First-principles data

We ran r2SCAN meta-GGA on Pd<sub>4</sub>GeHf (P-6m2, No. 187) and found that its electronic DOS in a window of about ±0.2 eV centered on the Fermi energy is 0.546 states/eV per atom.